DFT results

At the PET-OMat-S (machine-learned potential) level, a neutral hydrogen interstitial in MgZnGe3O8 (space group Cm) (26-atom cell, from the pure elements) shows an E_f of 0.68 eV.